Calculated properties

Task: estimate the rev-vdW-DF2 result for H2O adsorbed on Ir(111) precovered with 2.5 Me-amd per nm² (1.61 nm² cell, Me-amd: N,N'-dimethylacetamidinate).
Answer: net Bader charge on the adsorbate -0.06 e, work function change on adsorption 0.19 eV and highest harmonic wavenumber of the adsorbate 3575 cm-1

Q: What does rev-vdW-DF2 give for N2 on PF3-precovered Mo(110) (3.6 PF3/nm²) (simulation cell of 1.12 nm² in the surface plane)?
A: The net Bader charge on the adsorbate is -1.37 e, the work function change on adsorption is 0.23 eV and the highest harmonic wavenumber of the adsorbate is 1111 cm-1.

Q: What does rev-vdW-DF2 give for SiH2Cl adsorbed on Ru/Si-terminated CsCl-type RuSi(110) precovered with 2.1 tmm per nm² (0.97 nm² cell, tmm: trimethylenemethane)?
A: The net Bader charge on the adsorbate is -0.03 e, the work function change on adsorption is 0.31 eV and the highest harmonic wavenumber of the adsorbate is 2109 cm-1.

Q: What does r²SCAN+rVV10 give for N2/Si(111):Cl, with each top-layer Si bonded to a single Cl (molecular adsorption, coverage 0.87 nm⁻²)?
A: The net Bader charge on the adsorbate is 0.00 e and the vacuum level shift on adsorption is 0.00 eV.

Task: estimate the rev-vdW-DF2 result for SiH3N(CH3)2 adsorbed on Si-terminated MnP-type RhSi(011) (axes b < a < c) precovered with 3.8 CH2CHCH2 per nm² (simulation cell of 1.58 nm² in the surface plane) (remark: the layer rearranges into a higher form than its reference, and a lower one may exist; an adsorbed state may be short-lived; it may split as it lands; the layer has a lower arrangement that the search missed).
Answer: net Bader charge on the adsorbate 0.02 e, work function change on adsorption -0.05 eV and highest harmonic wavenumber of the adsorbate 3056 cm-1

Q: What does rev-vdW-DF2 give for Rh(C2H4)2(acac) adsorbed on Rh(211) precovered with 1.7 acac per nm² (1.78 nm² cell, acac: acetylacetonate)?
A: The net Bader charge on the adsorbate is -0.35 e, the work function change on adsorption is -0.71 eV and the highest harmonic wavenumber of the adsorbate is 3127 cm-1.

Task: estimate the rev-vdW-DF2 result for AlCl3 adsorbed on Al/Rh-terminated RhAl(110) precovered with 5.9 Cl per nm² (1.01 nm² cell) (remark: an adsorbed state may be short-lived).
Answer: net Bader charge on the adsorbate -0.23 e, work function change on adsorption 0.30 eV and highest harmonic wavenumber of the adsorbate 517 cm-1

Q: What does rev-vdW-DF2 give for atomic C on mixed-terminated (Al/Co) CoAl(110) precovered with 14.3 Al/nm² (simulation cell of 0.91 nm² in the surface plane) (remark: the surface itself rearranges)?
A: The net Bader charge on the adsorbate is -2.84 e, the work function change on adsorption is 0.03 eV and the highest harmonic wavenumber of the adsorbate is 812 cm-1.

Q: What does rev-vdW-DF2 give for SiH2Cl at Si-terminated MoSi2(112) (tetragonal polymorph) precovered by 1.8 C6H6 per nm² (simulation cell of 1.65 nm² in the surface plane)?
A: The net Bader charge on the adsorbate is -0.19 e, the work function change on adsorption is 0.20 eV and the highest harmonic wavenumber of the adsorbate is 2115 cm-1.

Q: What does rev-vdW-DF2 give for CoCl2 adsorbed on Si-terminated CoSi2(111) precovered with 9.0 Cl per nm² (1.12 nm² cell) (remark: the surface itself rearranges; the layer rearranges into a higher form than its reference, and a lower one may exist; an adsorbed state may be short-lived; may include a further rebuilding of the surface)?
A: The net Bader charge on the adsorbate is -0.85 e, the work function change on adsorption is 0.06 eV and the highest harmonic wavenumber of the adsorbate is 373 cm-1.

Q: What does r²SCAN+rVV10 give for SiH2Cl2/Ge(100)-(2×1) with SH and H on opposite ends of each dimer and every SH on the same side of the row (molecular adsorption, coverage 0.78 nm⁻²)?
A: The net Bader charge on the adsorbate is -0.04 e and the vacuum level shift on adsorption is 0.19 eV.

Task: estimate the r²SCAN+rVV10 result for CH3 adsorbate on a bare m-HfO2(-111) slab (molecular adsorption, coverage 0.76 nm⁻²).
Answer: net Bader charge on the adsorbate 0.03 e, vacuum level shift on adsorption -0.24 eV and magnitude of the adsorbate's Hirshfeld spin moment 0.81 μB

Task: estimate the r²SCAN+rVV10 result for NH2 adsorbed on AlN(0001), with three F for every four top Al atoms (coverage 1.00 per nm², intact) (remark: the slab has an unscreened polarization field; a bond of the surface opens).
Answer: net Bader charge on the adsorbate 0.00 e, vacuum level shift on adsorption 0.33 eV and magnitude of the adsorbate's Hirshfeld spin moment 0.88 μB

Q: What does rev-vdW-DF2 give for cyclo[C(CCH2)CHCHCHCH] adsorbed on Ni-terminated δ-Ni2Si(100) (axes b < a < c) precovered with 15.3 Si per nm² (simulation cell of 1.05 nm² in the surface plane) (remark: the surface itself rearranges)?
A: The net Bader charge on the adsorbate is -2.45 e, the work function change on adsorption is -0.53 eV and the highest harmonic wavenumber of the adsorbate is 3127 cm-1.

Task: estimate the r²SCAN+rVV10 result for XeF2 adsorbed on fluorinated rutile SnO2(110) with 4.7 terminal and 4.7 bridging F per nm² (molecular adsorption, coverage 0.78 nm⁻²).
Answer: net Bader charge on the adsorbate 0.02 e and vacuum level shift on adsorption -0.21 eV

Q: What does rev-vdW-DF2 give for Si-terminated NbSi2(10-12) with 11.7 O per nm² preadsorbed plus a further adsorbed O atom (simulation cell of 1.53 nm² in the surface plane) (remark: the surface itself rearranges; the layer has a lower arrangement that the search missed; may include a further rebuilding of the surface)?
A: The net Bader charge on the adsorbate is -1.61 e, the work function change on adsorption is 0.13 eV and the highest harmonic wavenumber of the adsorbate is 719 cm-1.

Task: estimate the rev-vdW-DF2 result for W(CH3)6 adsorbed on the silicon-terminated (112) face of tetragonal WSi2 already covered with 7.2 hydrogen atoms per square nanometer (simulation cell of 1.24 nm² in the surface plane).
Answer: net Bader charge on the adsorbate -0.15 e, work function change on adsorption 0.24 eV and highest harmonic wavenumber of the adsorbate 3041 cm-1

Task: estimate the rev-vdW-DF2 result for SiOC(CH3)(CHC(CH3)(O)) adsorbed on Sc/Si-terminated ScSi(010) (axes c < a < b).
Answer: net Bader charge on the adsorbate -1.88 e, work function change on adsorption (one adsorbate per 1.16 nm²) 0.55 eV and highest harmonic wavenumber of the adsorbate 3042 cm-1

Task: estimate the rev-vdW-DF2 result for CH3 adsorbed on Ru(0001) precovered with 1.9 chd per nm² (1.59 nm² cell, chd: 1,3-cyclohexadiene).
Answer: net Bader charge on the adsorbate -0.34 e, work function change on adsorption -0.12 eV and highest harmonic wavenumber of the adsorbate 2776 cm-1

Q: What does rev-vdW-DF2 give for adsorbed SiH2I2 on NiSi(111) (mixed Ni/Si termination, CH2CHCH2 precoverage 1.7 nm⁻²) (simulation cell of 1.16 nm² in the surface plane) (remark: an adsorbed state may be short-lived; it may split as it lands)?
A: The net Bader charge on the adsorbate is 0.03 e, the work function change on adsorption is -0.16 eV and the highest harmonic wavenumber of the adsorbate is 2174 cm-1.

Task: estimate the rev-vdW-DF2 result for SiCl4 adsorbed on the Si-terminated TaSi2(10-12) surface precovered with 11.8 Si atoms/nm² (simulation cell of 1.53 nm² in the surface plane).
Answer: net Bader charge on the adsorbate -0.04 e, work function change on adsorption -0.08 eV and highest harmonic wavenumber of the adsorbate 591 cm-1

Task: estimate the r²SCAN+rVV10 result for the BF3/m-ZrO2(-111) adsorption system, fluorinated surface with 18.0 fluorine atoms/nm² (molecular adsorption, coverage 0.75 nm⁻²) (remark: the surface is metastable, as it has a lower form; a bond of the surface opens).
Answer: net Bader charge on the adsorbate 0.01 e and vacuum level shift on adsorption 0.47 eV

Q: What does rev-vdW-DF2 give for Ni(dmap)2 adsorbed on Al/Ni-terminated NiAl(110) precovered with 7.3 CH3 per nm² (1.64 nm² cell, dmap: 1-dimethylamino-2-propoxide)?
A: The net Bader charge on the adsorbate is 0.18 e, the work function change on adsorption is -0.60 eV and the highest harmonic wavenumber of the adsorbate is 3062 cm-1.

Q: What does rev-vdW-DF2 give for MoF6(ads) on Mo3Si(110) (Si-term., 5.9 CH3/nm² preadsorbed) (simulation cell of 1.35 nm² in the surface plane) (remark: the layer rearranges into a higher form than its reference, and a lower one may exist)?
A: The net Bader charge on the adsorbate is -1.62 e, the work function change on adsorption is 0.81 eV and the highest harmonic wavenumber of the adsorbate is 642 cm-1.

Task: estimate the rev-vdW-DF2 result for TiF4 adsorbed on Al-terminated γ-TiAl(110) precovered with 6.6 C2H5 per nm² (simulation cell of 1.37 nm² in the surface plane) (remark: the surface itself rearranges; the layer rearranges into a higher form than its reference, and a lower one may exist; may include a further rebuilding of the surface).
Answer: net Bader charge on the adsorbate -1.48 e, work function change on adsorption 0.09 eV and highest harmonic wavenumber of the adsorbate 599 cm-1

Task: estimate the rev-vdW-DF2 result for adsorbed cyclic C(CH3)CH2CH2CH2CH2 on the HfN(100) surface exposing both Hf and N.
Answer: net Bader charge on the adsorbate -0.71 e, work function change on adsorption (one adsorbate per 1.03 nm²) 0.15 eV and highest harmonic wavenumber of the adsorbate 2988 cm-1

Q: What does rev-vdW-DF2 give for SiH3SiHSiH3 adsorbed on Si-terminated PtSi(011) (axes b < a < c) precovered with 3.8 CH3 per nm² (simulation cell of 1.58 nm² in the surface plane)?
A: The net Bader charge on the adsorbate is 0.01 e, the work function change on adsorption is 0.08 eV and the highest harmonic wavenumber of the adsorbate is 2176 cm-1.

Task: estimate the rev-vdW-DF2 result for H on NiSi2(111), Si-terminated and precovered with 13.0 Si adatoms/nm² (simulation cell of 1.15 nm² in the surface plane).
Answer: net Bader charge on the adsorbate -0.61 e, work function change on adsorption -0.07 eV and highest harmonic wavenumber of the adsorbate 2050 cm-1

Q: What does rev-vdW-DF2 give for Al(C2H5)3(ads) on Al3Ti(110) (Al-term., 2.9 N(CH3)2/nm² preadsorbed) (simulation cell of 1.4 nm² in the surface plane) (remark: it may split as it lands)?
A: The net Bader charge on the adsorbate is -0.26 e, the work function change on adsorption is 0.39 eV and the highest harmonic wavenumber of the adsorbate is 3018 cm-1.

Task: estimate the r²SCAN+rVV10 result for RuO4 adsorbed on bare Si0.5Ge0.5(100), with buckled dimers (p(2×2)) (coverage 0.82 per nm², intact) (remark: not fully relaxed; partly dissociated, with a bond stretched by over 18%; the gap nearly closes, so it's sensitive to the cell and method; one random arrangement of the alloy; at best metastable, as a reacted form is lower in r2SCAN+rVV10).
Answer: net Bader charge on the adsorbate -3.16 e, vacuum level shift on adsorption 0.53 eV and magnitude of the adsorbate's Hirshfeld spin moment 2.32 μB

Q: What does rev-vdW-DF2 give for Zr(CH3O)(MeCp) adsorbed on Al-terminated D023-ZrAl3(110)?
A: The net Bader charge on the adsorbate is 0.06 e, the work function change on adsorption (one adsorbate per 1.47 nm²) is -0.54 eV and the highest harmonic wavenumber of the adsorbate is 3153 cm-1.

Task: estimate the r²SCAN+rVV10 result for CO on the P-dimer-terminated InP(100)-(2×2) surface with one H on each dimer (molecular adsorption, coverage 0.72 nm⁻²) (remark: at best metastable, as a reacted form is lower in r2SCAN+rVV10; a bond of the surface opens).
Answer: net Bader charge on the adsorbate -0.82 e and vacuum level shift on adsorption 0.17 eV